Computed values

- Mn₂Fe₅ (001) surface (space group P1̄): r²SCAN work function 3.67 eV
- Li3YMn2Zr2N6 (space group Cm), (001) surface: r²SCAN (remark: may be polar) surface energy 1.07 J/m²
- Sr₄Ni₃O₉ (space group P321): r²SCAN+U gain of a spin spiral over the lowest collinear order 0.0 meV per magnetic atom, angle from collinear of the spiral's nearest spins that turn 0.00 °, twist of the spin spiral 0 ° per nm
- NiAu₃ (space group P4/nmm): r²SCAN (remark: the magnetic order is undecided) largest atomic moment 0.70 μB, magnetisation 0.12 T, size of the spin polarisation at Fermi level 47 %, lead of parallel spins over the best other order 1 meV per magnetic atom
- Na₄Ni₃AuF₁₂ (space group P2₁/c): r²SCAN volume 12.0 Å³ per atom
- MoAu₃P₂ (space group Pm): r²SCAN+rVV10 formation energy -0.25 eV per atom
- LuFeCo (space group Imma): r²SCAN density 10.50 g/cm³, energy above competing phases -3 meV/atom, cohesive energy 4.73 eV/atom, states at Fermi level 0.49 per eV per atom
- BaSrTbBiO₆ (space group F4̄3m): r²SCAN volume 15.8 Å³ per atom
- Cu₃HfO₅ (space group P1): r²SCAN magnetic moment 0.00 μB per atom
- TeO (space group P2₁): r²SCAN+rVV10 formation energy -0.81 eV per atom
- Cu₂FeRh₃O₇ (space group P1̄): r²SCAN+U gain of the lowest order found, collinear or not, over the try's own 0.0 meV per magnetic atom, gain of a non-collinear order with the crystal held 0.0 meV per magnetic atom, gain of a non-collinear order over the lowest collinear one 0.0 meV per magnetic atom, gain of a non-coplanar order over the lowest flat or collinear one 0.0 meV per magnetic atom, lead of the lowest order, collinear or not, over parallel spins 143 meV per magnetic atom, magnetisation with spins free to turn 0.00 T
- NiAgZnBi2 (space group R3m): r²SCAN+rVV10 density 10.12 g/cm³, energy above competing phases 175 meV/atom, cohesive energy 2.90 eV/atom, states at Fermi level 0.47 per eV per atom
- Hf₃TiN₂ (space group Amm2): r²SCAN formation energy -1.35 eV per atom
- Fe₄GaS₈ (space group F4̄3m): r²SCAN density 4.15 g/cm³, energy above competing phases 121 meV/atom, cohesive energy 3.94 eV/atom, states at Fermi level 0.32 per eV per atom
- CaCo₂AlSi₂ (space group Pmm2): r²SCAN formation energy -0.45 eV per atom
- Mg₃GeO₅ (space group P6₃/mmc): r²SCAN density 4.10 g/cm³, energy above competing phases 289 meV/atom, cohesive energy 4.95 eV/atom
- RbTl₂Fe₃O₆ (space group P2₁): r²SCAN+rVV10 calculated band gap 1.99 eV
- LiScGeS₄ (space group Pnma): G0W0@r²SCAN, before the exciton calculated band gap by G0W0, before the exciton 3.29 eV
- Ni₂ZrO₄ (space group Pc): r²SCAN+U volume 10.4 Å³ per atom
- AlPO₄ (space group Cmmm): r²SCAN density 4.20 g/cm³, energy above competing phases 315 meV/atom, cohesive energy 5.60 eV/atom; vs experimental value: AlPO4 (berlinite, P3121): density 2.62 g/cm³ (298 K)
- Co₃Ga₂ (space group I4/mmm): r²SCAN+rVV10 volume 11.5 Å³ per atom
- Y4CoPd3Sb4 (space group P-43m), double counting: fixed, bands: pbesol, kelvin: 600: PBEsol+DMFT at 600 K with a fixed double counting, paramagnetic paramagnet's gap by DMFT 0.0 eV, mass enhancement by DMFT 1.62, electronic heat capacity coefficient γ by DMFT, per formula unit 31.6 mJ/(mol K²), paramagnet's largest lasting local moment along one axis by DMFT 0.66 μB, largest instantaneous local moment along one axis by DMFT 1.44 μB
- Ir₂PdGe (space group Immm): r²SCAN formation energy -0.07 eV per atom
- CaTaWC (space group C2/m): r²SCAN formation energy -0.28 eV per atom
- (H₃O)Fe₂O(AsF₆)₃F₂ (space group C2/m): r²SCAN+U+rVV10 bulk modulus 9 GPa
- LiCdBi (space group Pnma): r²SCAN+D4 bulk modulus 32 GPa
- Li2VF6 (space group P42/mnm): r²SCAN+U shear modulus 34 GPa, Young's modulus 85 GPa
- W₂MoN₆ (space group R32): r²SCAN bulk modulus 367 GPa
- NiZn₃ (space group Pm3̄m), compare: mixture: LDA against the same mixture relaxed again energy in LDA above the mixture of its competing phases 38 meV per atom
- InRuO₄ (space group I4₁md): r²SCAN formation energy -1.34 eV per atom
- AlRuO₄ (space group P2/c): HSE calculated least direct gap 1.97 eV
- C14 FeBe₂: r²SCAN formation energy -0.23 eV per atom